When CoRh (P4/nmm, tetragonal) is calculated with LDA (remark: doubtful), the density of states within about 0.2 eV of the Fermi level is 1.320 states/eV per atom.
We ran PBEsol on BiTeSe3 (P21/m, monoclinic) (external pressure of 1 GPa) and found that its volume is 29.3 Å³ per atom.
When GeSe (P63/mmc, hexagonal) is calculated with PET-MAD-S 1.6 (machine-learned potential) (remark: doubtful: it includes the strain energy of another functional's geometry), the formation energy is -0.09 eV per atom. When GeSe (Pnma) is measured, the formation enthalpy is -50.3 kJ/mol, or -0.261 eV/atom (298.15 K, fluorine combustion calorimetry).
We ran r²SCAN on Rh3Zn (Imm2, orthorhombic) ((100) biaxial strain, ε = +1.5%) (remark: doubtful) and found that its energy relative to the unstrained cell is 8.102 meV/atom.
When Y2FeO4 (I4/mmm, tetragonal) is calculated with PBEsol, the volume is 11.6 Å³ per atom.
When ZrTa3C3Si (R3m) is calculated with MACE-MPA-0 (machine-learned potential), the volume is 13.1 Å³ per atom.
We ran TPSS on GeO2 (Pbca, orthorhombic) and found that its calculated band gap is 2.29 eV. Experiment gives GeO2 (amorphous) an optical gap of 5.6 eV (absorption edge, fused glass).
When BaAgLiSe2 (Cmme, orthorhombic) is calculated with TM, the formation energy is -1.15 eV per atom.
When Rb2SiSb2 (Ibam, orthorhombic) is calculated with LDA, the calculated band gap is 0.48 eV.
We ran LDA on Zr6RuTeSe (P-6, hexagonal) and found that its density of states within about 0.2 eV of the Fermi level is 0.819 states/eV per atom.
We ran PET-OMat-S (machine-learned potential) on Ta9S8 (P1, triclinic) and found that its lowest optical phonon at the zone centre (negative if imaginary) is 90.62 cm⁻¹.
We ran PBEsol on Co4AgRu5 (P4/mmm, tetragonal) (in the unit cell of Co4AgAl5) and found that its density of states within about 0.2 eV of the Fermi level is 1.448 states/eV per atom, its spin polarisation near the Fermi level is -42.01 %, its elastic constant C11 is 244.4 GPa, its elastic constant C12 is 269.2 GPa, its elastic constant C13 is 349.9 GPa and its elastic constant C33 is 262.5 GPa.
We ran HSE06 on TaCoPtAl5 (Pmm2) (remark: without LO-TO splitting) and found that its highest zone-center phonon is 413 cm⁻¹.
We ran GFN1-xTB (tight binding) on ordered Ge0.625Si0.375 (P-4m2, tetragonal) and found that its volume is 23.4 Å³ per atom.
We ran r2SCAN+D3(BJ) on Zr2Sn3S4Se6 (P3m1) and found that its hole mass (harmonic mean over directions) is 0.300 m_e.
When YPdAl5 (P4/mmm, tetragonal) (under uniaxial strain of -0.5% in the [100] direction) is calculated with PBEsol, the volume is 17.9 Å³ per atom.